Computed values

[vdW-DF-C09] Sn5S6Te4 [P3m1], +1.6% biaxial strain in the (0001) plane: density of electronic states g(E) within roughly 0.4 eV on either side of the Fermi level = 0.275 states/eV per atom
[DFT-PBEsol] Ba4SbTe2I [I4/mmm]: lowest Γ-point phonon frequency excluding acoustic modes (imaginary reported as negative) = 38.37 cm^-1